r²SCAN run on trigonal TiCoNi in P-3m1, trigonal finished: maximum ρλ over the transport axes = 15.1 ×10⁻¹⁶ Ω m², degree of transport spin polarisation = 76 %
r²SCAN run on orthorhombic Ca6Mg5Ag in Cmmm, orthorhombic finished: maximum ρλ over the transport axes = 16.1 ×10⁻¹⁶ Ω m²
r²SCAN run on orthorhombic Hf2Ni3P3 in Pnma, orthorhombic finished: maximum ρλ over the transport axes = 29.6 ×10⁻¹⁶ Ω m²
r²SCAN run on tetragonal Sr2RhCu3Ga4 in P-4m2, tetragonal finished: maximum ρλ over the transport axes = 27.3 ×10⁻¹⁶ Ω m²
r²SCAN run on rhombohedral Sc4Ru3Al in R-3m, rhombohedral finished: maximum ρλ over the transport axes = 16.5 ×10⁻¹⁶ Ω m²
r²SCAN run on orthorhombic La3Au5 in Fdd2, orthorhombic finished: maximum ρλ over the transport axes = 36.5 ×10⁻¹⁶ Ω m²
r²SCAN run on tetragonal Co4NiIr4 in I4/mmm, tetragonal finished: maximum ρλ over the transport axes = 15.1 ×10⁻¹⁶ Ω m²
r²SCAN run on orthorhombic Co6ZnGa5 in Cmmm, orthorhombic finished: maximum ρλ over the transport axes = 18.9 ×10⁻¹⁶ Ω m²
r²SCAN run on tetragonal MgCo2Ge2 in I4/mmm, tetragonal finished: maximum ρλ over the transport axes = 17.3 ×10⁻¹⁶ Ω m²
r²SCAN run on monoclinic Y2AuSi2 in C2/m, monoclinic finished: maximum ρλ over the transport axes = 29.6 ×10⁻¹⁶ Ω m², degree of transport spin polarisation = 22 %
r²SCAN run on orthorhombic Ni14RhGe in Amm2, orthorhombic finished: maximum ρλ over the transport axes = 12.3 ×10⁻¹⁶ Ω m², degree of transport spin polarisation = 42 %
r²SCAN run on tetragonal NiPtCu in I4mm, tetragonal finished: maximum ρλ over the transport axes = 8.50 ×10⁻¹⁶ Ω m², degree of transport spin polarisation = 43 %